First-principles data

ScRhCoIn (F-43m) was studied in HSE06, where its DOS near E_F (about ±0.4 eV) equals 0.208 states/eV per atom.
Within vdW-DF3-opt2, the Cd4PbTe5(100) surface (Imm2) (4.6 Å film) (remark: doubtful: it includes the strain energy of another functional's geometry) is found to have a surface formation energy of 0.27 J/m².
Within BEEF-vdW, a V_O[0] center (site 2 of 2) in Al2BiO6Ti (R3) (40-atom cell) is found to have a DOS near E_F (about ±0.4 eV) of 0.204 states/eV per atom, a spin polarization near the Fermi level of 92.87 %, a total magnetic moment per cell of 4 μB and a maximum spin magnetic moment on a single atom of 0.876 μB.
the AgAuCuIn(11-20) surface (P3m1) (6.0 Å film) was studied in HSE06, where its calculated energy gap equals 0.00 eV.
Ti2V2Ir (I4/mmm) was studied in PBEsol, where its elastic stiffness c33 equals 315.1 GPa, its elastic stiffness c44 equals 79.75 GPa, its ν_VRH equals 0.320, its longitudinal wave velocity of the polycrystalline aggregate equals 5.760 km/s, its transverse elastic wave velocity in the polycrystal equals 2.963 km/s and its elastic Debye temperature θ_D equals 408.7 K.
Within r²SCAN, ordered Ba0.0625Sr0.9375 (P4/mmm) is found to have an a-axis length of 6.157 Å and a cell length c of 24.21 Å.
The (010) surface of Ba3NF3 (P21/m) (8.0 Å film) was studied in PBEsol, where its surface formation energy equals 0.50 J/m².
Within r²SCAN, Sn substituting for Mg (site 2 of 3) in Mg7In (P-6m2) (2.38% Sn) is found to have an a-axis length of 6.390 Å, a cell length c of 5.128 Å, an average of the 12 shortest interatomic distances from the doping site of 3.188 Å and a change in cell volume per atom of 0.180 %.
Within PET-OMat-S (machine-learned potential), the Pt4Rh4Ru(100) surface (I4/mmm) (12.2 Å film) is found to have a surface formation energy of 2.19 J/m².
Within PBEsol, Ag2Ca3Zn7 (R-3m) is found to have a DOS near E_F (about ±0.4 eV) of 0.467 states/eV per atom.
Within r²SCAN, Re substituting for Mn (site 1 of 3) in MnGa (R-3m) (1 in 13) (remark: doubtful) is found to have a DOS near E_F (about ±0.4 eV) of 0.613 states/eV per atom, a spin polarization near the Fermi level of -31.02 %, a total magnetic moment per cell of 36.76 μB and a maximum spin magnetic moment on a single atom of 3.391 μB.
Al substituting for Y (site 1 of 2) in LaY2LuO6 (R3) (1 in 6) was studied in B3LYP, where its calculated max. energy gap near E_F equals 5.941 eV and its calculated electronic gap between occupied and empty levels equals 5.941 eV.